Calculated properties

With PBEsol, we obtain for Se(As) (next to 2 Ga and 2 In) in In2Ga3PAs4 [I-4m2, no. 119] (25% Se substitution) a lattice parameter along the a axis of 4.155 Å, a unit-cell parameter c of 29.19 Å, an avg. dopant–NN distance (4 neighbors) of 2.634 Å and a relative change in mean atomic volume of 3.736 %. With LDA, we obtain for P(O) (next to 4 Mg and 2 Zn) in Mg6CrZnO8 [P4/mmm, no. 123] (1 out of 16) an electronic DOS in a window of about ±0.4 eV centered on the Fermi energy of 0.045 states/eV per atom, a spin polarization around the Fermi energy of 84.52 %, a total spin magnetic moment of the cell of 7.001 μ_B and a maximum local spin moment of 3.171 μ_B. With PBEsol, we obtain for SbAs2P [Pm] a theoretical E_gap of 0.00 eV. With PBEsol+D3(BJ), we obtain for CdMgZn2Se4 [P-42m, no. 111] (remark: doubtful: it includes the strain energy of another functional's geometry) a mixing energy relative to CdZn3Se4 and CdMg3Se4 in the P-43m structure of 6.698 meV per atom. Calculations on the (100) face of Sc3In2N5 [C2/m, no. 12] (thickness t = 9.2 Å) with r2SCAN yield a work function Φ of 5.21 eV. With PBE0@PBE, we obtain for the (11-20) face of Rb4PtPdC4 [P-3m1, no. 164] (thickness t = 8.0 Å) a theoretical E_gap of 2.36 eV. Calculations on the (010) face of MgCd2C3N6 [C2/m, no. 12] (thickness t = 5.2 Å) with r2SCAN yield a theoretical E_gap of 2.62 eV. Calculations on a slab model of the (11-20) surface of KYF4 (about 8 Å thick, orientation given in the ordered crystal's axes, with sodium in place of the outermost potassium) with PBE yield a valence band maximum below the vacuum level of 7.93 eV. Calculations on Si7Ge [P-43m, no. 215] with LDA yield an atomic volume of 20.2 Å^3/atom. Calculations on Sr2CuO4 [I4/mmm] with PBE+D3(BJ) (remark: doubtful) yield an electronic DOS in a window of about ±0.2 eV centered on the Fermi energy of 0.424 states/eV per atom. With r²SCAN+D3(BJ)-ATM, we obtain for HfTaSe3Te [Pm, no. 6] an electronic DOS in a window of about ±0.4 eV centered on the Fermi energy of 0.399 states/eV per atom. Calculations on the (10-10) face of Re2C [P6_3/mmc, no. 194] (thickness t = 9.9 Å) with PBEsol yield a work function Φ of 4.74 eV. With PBE, we obtain for the (010) face of NbW [Cmmm, no. 65] (thickness t = 6.8 Å) an electronic DOS in a window of about ±0.2 eV centered on the Fermi energy of 1.091 states/eV per atom. With PBE, we obtain for the (11-20) surface of LaYO3 [P-3m1] (7.6 Å film) an EA of 0.68 eV. Calculations on the (010) surface of Y2GaSn2As [Amm2] (8.8 Å film) with PBE yield a work function Φ of 3.73 eV. With LDA, we obtain for CoPd [Pmmn, no. 59] an electronic DOS in a window of about ±0.2 eV centered on the Fermi energy of 1.128 states/eV per atom, an average electron speed at the Fermi level of 2.872 10⁵ m/s, a spin polarization around the Fermi energy of -74.81 % and a maximum local spin moment of 1.805 μ_B. As measured, CoPd (phase not stated) has an ordered moment of 2 μB (for Co, neutron diffraction). With PBEsol, we obtain for B2 CoAl (remark: doubtful) an electronic DOS in a window of about ±0.4 eV centered on the Fermi energy of 0.427 states/eV per atom. Calculations on the (11-20) face of LaLuO3 [P3m1, no. 156] (thickness t = 7.5 Å) with PBEsol yield an EA of 1.34 eV. With LDA, we obtain for a 2D sheet of WPBr [R3m, no. 160] (5-layer-thick film) (remark: doubtful) a work function Φ of 5.82 eV. Calculations on a 2D sheet of AlBN2 with LDA yield a valence band maximum below the vacuum level of 5.49 eV. With HSE06@PBE, we obtain for the (100) face of Ga4AlN5 [I-4, no. 82] (thickness t = 10.6 Å) an EA of 5.73 eV. With LDA, we obtain for the (001) surface of Cu [Fm-3m] (10.9 Å film) (remark: doubtful: it includes the strain energy of another functional's geometry) a surface energy σ of 1.93 J/m2. When Cu (Fm-3m) is measured, the mean surface energy is 1.72 J/m² (at melting point). Calculations on TaGeSi [Fdd2, no. 43] with LDA yield a theoretical E_gap of 0.00 eV. When TaGeSi (phase not stated) is measured, the band gap is 0 eV (metallic, no gap). With PBE, we obtain for TiWAl4 [Amm2, no. 38] a lattice parameter along the a axis of 4.050 Å, a lattice parameter b of 3.852 Å and a unit-cell parameter c of 11.96 Å.